Calculated properties

bare monoclinic ZrO2(-111), surface Zr atom (bonded to 6 O and H, and to N of the adsorbate; 1.3 Å below the adsorbate-free surface's top heavy atom) beside the adsorbed product of the step SiMe3(NMe2) → SiMe3* + NMe2*, coverage 0.75 per nm²
functional: r2SCAN ΔSCF on r2SCAN+rVV10 geometries
remark: its lab check passed, but had no case like this; the product may have lower forms; less sure for a transition metal in a compound
Zr 3d5/2 CLS relative to the substrate component: -0.16 eV
initial-state term of ΔE_B(Zr 3d5/2) relative to the substrate line: -0.09 eV
core-hole screening contribution to the Zr 3d5/2 BE shift relative to the substrate signal: -0.07 eV